Computed values

With ωB97M-V/SMD//B3LYP-D4, we obtain for the second transition state in the aqueous cleavage of the Si-Si bond of SiH2(OH)-Si(SiH3)2GeH3 (a cluster model of SiGe) by OH⁻ (3 further explicit waters, etchant at 1 mol/L, associative path; at this point: Si-Si breaks) a Si-Si Wiberg bond order (bond to the leaving group) of 0.54, a net atomic charge of the silicon centre from intrinsic atomic orbitals of 1.16 e and an IAO atomic charge on the departing Si atom of -0.30 e.

Calculations on the first intermediate in the aqueous cleavage of the Si-Si bond of Si(OH)3-SiH3 (a cluster model of silicon) by F⁻ (no further explicit waters, etchant at 1 mol/L, associative path; at this point: adduct) with ωB97M-V/SMD//B3LYP-D4 yield a Si-Si Wiberg bond order (bond to the leaving group) of 0.85, a net atomic charge of the silicon centre from intrinsic atomic orbitals of 1.58 e, an IAO atomic charge on the departing Si atom of 0.24 e and a Wiberg bond index (WBI) for the new Si-F bond of 0.41.